[r2SCAN+rVV10] (110) Ti2TaFe surface [P4/mmm, No. 123], 12.6 Å slab: workfunction = 4.41 eV
[HSE06] ScInS3, neutral S vacancy (V_S) (next to 2 In and 1 Sc) in a sheet, 20-atom host supercell: calculated maximum gap around the Fermi energy = 2.064 eV, calculated energy of the lowest unoccupied state relative to the highest occupied state = 2.064 eV
[HSE06] Ru5Si3 [P63/mcm], neutral H interstitial, 32-atom cell: electronic DOS in a window of about ±0.4 eV centered on the Fermi energy = 0.435 states/eV per atom
[r2SCAN] Zr3ZnIn2 [P4/mmm, No. 123], Pb dopant on an In site (Pb_In), 1-in-18 replacement: a-axis lattice constant = 3.121 Å, cell length c = 12.80 Å, ⟨dNN⟩ (dopant site, 12-fold coordination) = 3.171 Å, ΔV/V (per-atom volumes) = 0.246 %